DFT results

YAlO₃ (space group R3̄c) was studied in DFT (PBEsol), where its formation energy equals -3.50 eV per atom. As measured, YAlO3 (perovskite, Pnma) has a formation enthalpy of -1813.4 kJ/mol, or -3.7589 eV/atom (298 K). NbTi₃Si₄ (space group Pmmm) was studied in DFT (PBE) (remark: doubtful: it includes the strain energy of another functional's geometry), where its formation energy equals -0.49 eV per atom. NaCl-type TlI was studied in DFT (LDA), where its formation energy equals -0.80 eV per atom. As measured, TlI (Cmcm) has a formation enthalpy of -30.18 kcal/mol, or -0.6544 eV/atom (from solid iodine). Mg2CdCaSe4 (space group Cm) was studied in SevenNet-0 (machine-learned potential), where its formation energy equals -1.21 eV per atom. Ca4ZnBi (space group P4mm) was studied in PET-MAD-S 1.6 (machine-learned potential), where its formation energy equals -0.48 eV per atom. Mn₂Ni₄MgGa (space group R3̄m) was studied in vdW-DF-cx (remark: doubtful: it includes the strain energy of another functional's geometry), where its formation energy equals -0.13 eV per atom. Within rSCAN, WFe₂ (space group P6₃/mmc) (remark: doubtful: it includes the strain energy of another functional's geometry) is found to have a formation energy of 0.21 eV per atom. Within optB88-vdW, ordered Sn₀.₀₆₂₅Ge₀.₀₆₂₅Si₀.₈₇₅ (space group P4̄2m) (remark: doubtful: it includes the strain energy of another functional's geometry) is found to have a formation energy of 0.05 eV per atom. TaVS₅ (space group P2₁/m) was studied in DFT (r2SCAN), where its formation energy equals -0.75 eV per atom. TiNbAl₂ (space group Pmmm) was studied in MACE-MPA-0 (machine-learned potential), where its formation energy equals -0.38 eV per atom. NaAgNb₂O₆ (space group R3) was studied in DFT (r2SCAN), where its formation energy equals -2.46 eV per atom. WSeTe (space group P6̄m2) was studied in PBE+D3(BJ), where its formation energy equals -0.29 eV per atom. Zn₃InCrO₆ (space group R3m) was studied in PBE+U, where its formation energy equals -1.88 eV per atom. Within r2SCAN+rVV10, Ga5AlSb6 (space group P3m1) (remark: doubtful: it includes the strain energy of another functional's geometry) is found to have a formation energy of -0.19 eV per atom. Within DFT (PBEsol), ordered PbS₀.₅Te₀.₅ (space group C2) is found to have a formation energy of -0.42 eV per atom. Sn₆CSi₃ (space group Cm) was studied in DFT (PBEsol), where its formation energy equals 0.38 eV per atom. Within DFT (PBE), SnSeTe (space group P3m1) (remark: doubtful: it includes the strain energy of another functional's geometry) is found to have a formation energy of -0.15 eV per atom. NaAgH₂S₂ (space group Pccm) was studied in PET-OMat-S (machine-learned potential), where its formation energy equals -0.40 eV per atom. Within DFT (PBEsol), YAlPb (space group Cmcm) is found to have a formation energy of -0.40 eV per atom. Within DFT (LDA), Pb₃ZrHf₂O₉ (space group P4mm) (remark: doubtful: it includes the strain energy of another functional's geometry) is found to have a formation energy of -2.80 eV per atom. Sn2GeSiN4 (space group Pmc21) was studied in PET-OMat-S (machine-learned potential), where its formation energy equals -0.22 eV per atom. PdSe₂ (space group Pa3̄) (initial space group Pbca) was studied in DFT (LDA), where its formation energy equals -0.31 eV per atom. Within PET-OMat-S (machine-learned potential), TiW₂CN₂ (space group P6̄m2) is found to have a formation energy of -0.81 eV per atom. AuBiH₄ (space group Cmmm) was studied in r2SCAN+D3(BJ) (remark: doubtful: it includes the strain energy of another functional's geometry), where its formation energy equals 0.48 eV per atom. MnCrGe₂ (space group Fm3̄m) was studied in DFT (LDA), where its formation energy equals 0.09 eV per atom. PbSi₂CGe₂ (space group P3m1) was studied in DFT (PBE) (remark: doubtful: it includes the strain energy of another functional's geometry), where its formation energy equals 0.27 eV per atom. Within DFT (PBE), luzonite-type In₀.₇₅Ga₀.₂₅As (space group P4̄3m) (remark: doubtful: it includes the strain energy of another functional's geometry) is found to have a formation energy of -0.24 eV per atom. HfZrTaO₆ (space group P3̄m1) (P3̄m1 atomic arrangement with 0% mixed pairs) was studied in DFT (PBE), where its formation energy equals -3.06 eV per atom. Within DFT (r2SCAN), CuCo₂AuSn₂ (space group P3̄m1) (remark: doubtful: it includes the strain energy of another functional's geometry) is found to have a formation energy of 0.24 eV per atom. NaPbI3 (space group Pm-3m) was studied in PET-OMat-S (machine-learned potential), where its formation energy equals -0.81 eV per atom. WTaS₂Se₂ (space group P6̄m2) was studied in PBE+D3(BJ), where its formation energy equals -0.84 eV per atom. Within DFT (PBE), ScZrCo₄ (space group F4̄3m) (remark: doubtful: it includes the strain energy of another functional's geometry) is found to have a formation energy of -0.32 eV per atom.